crystal & space group & system & method & ionization potential [eV] \\
\hline
(010)-oriented ordered Hf$_{0.5}$Ti$_{0.5}$O$_2$ surface & Pc & 5.0 Å film & DFT-PBE & 7.69 \\